DFT results

r2SCAN run on monoclinic Sn2InSc3 (space group C2/c) finished: interband ε2 (0.5 eV) = 48, interband ε2 (0.75 eV) = 39, interband ε2 (1 eV) = 36, interband ε2 (1.25 eV) = 32, interband ε2 (1.5 eV) = 26, interband ε2 (2 eV) = 23
r2SCAN run on BaAgGa2Ge (space group Imm2) finished: resistivity times mean free path along worst axis = 29.9 ×10⁻¹⁶ Ω m²
r2SCAN+rVV10 run on tetragonal La5NSe4 (space group I4/mmm) finished: plasma frequency = 3.81 eV, rms Fermi velocity = 5.62 ×10⁵ m/s, resistivity times mean free path = 19.5 ×10⁻¹⁶ Ω m², lowest plasma frequency = 2.71 eV, highest plasma frequency = 4.25 eV, resistivity times mean free path along best axis = 15.7 ×10⁻¹⁶ Ω m²
r2SCAN+rVV10 run on monoclinic UIn2Cl4F2 (space group C2/m) finished: other spins edge below the valence band top = 0.92 eV, other spins edge above the conduction band bottom = 0.56 eV
r2SCAN+rVV10 run on SiCl2 (space group C2/c) finished: distance to the next valence band = 0.00 eV
r2SCAN+rVV10 run on monoclinic CeK2CsBr8 (space group P2/m) finished: permittivity at 633 nm (ε1) = 3.0, permittivity at 633 nm (ε2) = 2.0
HSE06 run on cubic NaCs2AsF6 (space group Fm-3m) finished: theoretical least direct gap = 6.10 eV, theoretical band gap with spin-orbit coupling = 5.89 eV, theoretical least direct gap with spin-orbit coupling = 6.07 eV
r2SCAN+rVV10 run on orthorhombic SrBa3Po4 (space group Cmmm) finished: field gradient Vzz (Sr) = 0.22 ×10²¹ V/m², field gradient's asymmetry (Sr) = 0.65, quadrupole coupling size (Sr) = 1.64 MHz, highest NQR line (Sr) = 0.263 MHz
r2SCAN+rVV10 run on trigonal ReAgKCl6 (space group P-31c) finished: distance to the next valence band of its spin = 0.00 eV
r2SCAN run on tetragonal Al5Ni4Ta (space group P4/mmm) finished: mean Bader basin volume (Ta) = 19.7 Å³, mean Bader basin volume (Ni) = 18.0 Å³, mean Bader basin volume (Al) = 7.0 Å³
r2SCAN run on tetragonal CdNd2Ge2 (space group P4/mbm) finished: plasma frequency = 2.71 eV, rms Fermi velocity = 4.59 ×10⁵ m/s, resistivity times mean free path = 32.8 ×10⁻¹⁶ Ω m², lowest plasma frequency = 2.46 eV, highest plasma frequency = 3.14 eV, resistivity times mean free path along best axis = 22.8 ×10⁻¹⁶ Ω m²
r2SCAN run on tetragonal Nb2YSi2 (space group I4/mmm) finished: reflectance (450 nm) = 51 %, reflectance (550 nm) = 53 %, reflectance (633 nm) = 54 %, reflectance (650 nm) = 54 %
r2SCAN run on tetragonal Al2GaZnYb (space group I4mm) finished: electrons per atom (filled shells, Yb 5d) = 2.0, band centre from the Fermi level (filled shells, Yb 5d) = -3.44 eV, electrons per atom (filled shells, Yb 4f) = 13.8, band centre from the Fermi level (filled shells, Yb 4f) = -0.34 eV, electrons per atom (filled shells, Zn 3d) = 9.9, band centre from the Fermi level (filled shells, Zn 3d) = -7.97 eV
r2SCAN run on YSc2B6 (space group P6/mmm) finished: permittivity at 633 nm (ε1) = 7.2, permittivity at 633 nm (ε2) = 8.3
r2SCAN run on tetragonal CuNa2CsO2 (space group I4/mmm) finished: theoretical least direct gap slope with log volume = -0.20 eV, hydrostatic bulk modulus = 41.6 GPa
r2SCAN run on double perovskite UZnSr2O6 finished: elastic constant (C46) = 4.5 GPa
r2SCAN run on monoclinic Zn3Au2Pd4 (space group C2/m) finished: plasma frequency = 6.67 eV, rms Fermi velocity = 8.97 ×10⁵ m/s, resistivity times mean free path = 10.3 ×10⁻¹⁶ Ω m², lowest plasma frequency = 6.36 eV, highest plasma frequency = 6.94 eV, resistivity times mean free path along best axis = 9.48 ×10⁻¹⁶ Ω m²
r2SCAN run on tetragonal AuMgY2 (space group P4/mmm) (remark: metallic, and in good metals electrons carry most of the heat) finished: electronic thermal conductivity by Wiedemann Franz at 300 K = 18 W/(m K), bulk over shear modulus = 2.04, longitudinal sound speed = 3.86 km/s, transverse sound speed = 2.10 km/s, mean sound speed = 2.34 km/s, Debye temperature = 238 K, minimum lattice thermal conductivity = 0.52 W/(m K)
r2SCAN run on Na3SeF (space group Pm-3m) finished: distance to the next valence band = 0.53 eV
r2SCAN run on La8Zn2In (space group C2/m) finished: interband ε2 (3 eV) = 8.8, interband ε2 (5 eV) = 4.9
HSE06 run on RaAc2PdO5 (space group P4/mbm) finished: theoretical band gap = 4.24 eV
r2SCAN run on tetragonal AlGaHgS4 (space group I-4) finished: formation energy = -0.83 eV per atom
r2SCAN+rVV10 run on monoclinic UPm2Tl2S6 (space group C2/m) finished: volume = 29.2 Å³ per atom
r2SCAN run on P-phase sodium metaniobate finished: electron density of states mass = 1.4 m_e, effective density of conduction states at 300 K = 4.3e+19 per cm³, distance to the next conduction band = 0.00 eV, hole mass = 4.2 m_e, hole density of states mass = 11 m_e, effective density of valence states at 300 K = 9.7e+20 per cm³